bixbyite O₃Y₂
functional: r2SCAN
density: 5.02 g/cm³
energy above competing phases: -550 meV/atom
cohesive energy: 7.22 eV/atom
lab value: density = 5.01 g/cm³ (theoretical density), cohesive energy = 7.257 eV per atom (heats of formation)

CaSiSr (space group Pnma)
functional: vdW-DF-cx
density: 2.94 g/cm³
energy above competing phases: -17 meV/atom

D03 Ta3W (space group Fm-3m)
functional: r2SCAN
density: 17.36 g/cm³
energy above competing phases: 24 meV/atom
cohesive energy: 8.00 eV/atom
states at Fermi level: 0.98 per eV per atom

double perovskite InO₆OsSr₂
functional: r2SCAN
density: 7.29 g/cm³
energy above competing phases: -34 meV/atom
cohesive energy: 5.35 eV/atom

C₅NbTi₅ (space group C2/m)
functional: r2SCAN
density: 5.25 g/cm³
energy above competing phases: 33 meV/atom
cohesive energy: 7.07 eV/atom
states at Fermi level: 0.34 per eV per atom

Mo3P (space group I-42m)
functional: r2SCAN
density: 9.16 g/cm³
energy above competing phases: -2 meV/atom
cohesive energy: 5.43 eV/atom
states at Fermi level: 0.70 per eV per atom
lab value: density = 9.087 g/cm³ (X-ray)

Ba5Cr5O14 (space group P-3m1)
functional: r2SCAN
density: 5.71 g/cm³
energy above competing phases: -11 meV/atom
cohesive energy: 5.52 eV/atom

orthorhombic perovskite CaF₃K
functional: r2SCAN
density: 2.74 g/cm³
energy above competing phases: 0 meV/atom
cohesive energy: 4.82 eV/atom
lab value: CaF3K (Pnma): density = 2.67 g/cm³ (single crystal, laser host, lightly Yb-doped)

L11 CuNi (space group R-3m)
functional: OFR2
density: 9.47 g/cm³
states at Fermi level: 0.70 per eV per atom

AlSY₂ (space group Cmcm)
functional: r2SCAN
density: 4.26 g/cm³
energy above competing phases: 2 meV/atom
cohesive energy: 5.08 eV/atom
states at Fermi level: 0.51 per eV per atom

CdMg₂Se₃ (space group Cc)
functional: r2SCAN
density: 4.08 g/cm³
energy above competing phases: 4 meV/atom
cohesive energy: 3.25 eV/atom

SrAg4Si2 (space group Cmmm)
functional: r2SCAN
density: 7.04 g/cm³
energy above competing phases: 34 meV/atom
cohesive energy: 3.42 eV/atom
states at Fermi level: 0.34 per eV per atom

ordered Hf₀.₈₇₅Ti₀.₁₂₅O₂ (space group P-1)
functional: HSE06
density: 9.48 g/cm³
energy above competing phases: 20 meV/atom

CaSn2P2 (space group P63/mmc)
functional: r2SCAN+rVV10
density: 3.93 g/cm³
energy above competing phases: 57 meV/atom
cohesive energy: 3.79 eV/atom

Cd₃HoPb (space group Imma)
functional: r2SCAN
density: 9.78 g/cm³
energy above competing phases: 35 meV/atom
states at Fermi level: 0.38 per eV per atom

Ga₃Zr (space group I4/mmm)
functional: r2SCAN
density: 7.25 g/cm³
energy above competing phases: 12 meV/atom
cohesive energy: 4.06 eV/atom
states at Fermi level: 0.26 per eV per atom